Computed values

AgInSn₂ (P4/mmm), substitutional Cd impurity at the Ag site, 1 in 9 by PET-OMat-S (machine-learned potential) → substitutional energy 0.09 eV